{"compound": "TiRhGe", "space_group": "P6_3/mmc", "method": "DFT-HSE06", "computed band gap [eV]": 0.00}
{"compound": "Nb4CrSi3", "space_group": "I4/mcm", "system": "(101)-oriented surface, 6.6 Å thick film", "method": "DFT-r2SCAN", "remark": "doubtful", "computed band gap [eV]": 0.00}
{"compound": "W3SeO12", "space_group": "C2", "method": "DFT-HSE06", "computed band gap [eV]": 2.95}
{"compound": "Ca2PF", "space_group": "Pmmn", "system": "(010)-oriented surface, 10.6 Å thick film", "method": "PBEsol+D3(BJ)", "remark": "doubtful: the gap is so narrow that the bands may be crossed or inverted", "computed band gap [eV]": 0.05}
{"compound": "NaLiSeO4", "space_group": "I-4", "method": "DFT-HSE06", "computed band gap [eV]": 6.18}
{"compound": "ZrMoSi", "space_group": "Pnma", "method": "DFT (LDA)", "computed band gap [eV]": 0.00}
{"compound": "Sc3IrGa2Al3", "system": "(10-10) film, about 12 Å thick (on the ordered crystal's own axes), with Si for the outermost Ga", "method": "BEEF-vdW", "computed band gap [eV]": 0.00}
{"compound": "YSc2ZrSb2", "space_group": "I4mm", "method": "HSE12s", "computed band gap [eV]": 0.00}
{"compound": "Sc8Sn2SeS5", "space_group": "Immm", "method": "DFT-HSE06", "computed band gap [eV]": 0.00}
{"compound": "Ni3P", "space_group": "Cmcm", "system": "(001)-oriented surface, 9.9 Å thick film", "method": "PBEsol+DMFT", "computed band gap [eV]": 0.00, "observed": "bulk Ni3P (I-4): band gap 0 eV (a metal, no gap)"}
{"compound": "Sc5Bi4Te", "space_group": "I4/m", "system": "(100)-oriented surface, 9.3 Å thick film", "method": "N12", "computed band gap [eV]": 0.00}
{"compound": "KScO2", "space_group": "P6_3/mmc", "system": "(11-20)-oriented surface, 6.4 Å thick film", "method": "SG4", "computed band gap [eV]": 2.52}